Within PBEsol, Al at the Σ5 (310)[001] symmetric tilt boundary in body-centred cubic Mo (1.27 solute atoms per nm²) (remark: the same calculation in r2SCAN missed its lab check) is found to have a lowest segregation energy E_seg,min with respect to the most stable solute site in bulk Mo (negative if bound) of -0.10 eV.